Calculated properties

Y2RuRhZn in Imm2; r2SCAN; principal component of the electric field gradient at the yttrium site: -6.23 ×10²¹ V/m²; Y-site field-gradient asymmetry parameter: 0.68; principal component of the electric field gradient at the ruthenium site: -11.8 ×10²¹ V/m²; Ru-site field-gradient asymmetry parameter: 0.53; Ru quadrupolar coupling constant C_Q (absolute value): 132 MHz; highest zero-field quadrupole resonance frequency of the Ru nuclei: 37.6 MHz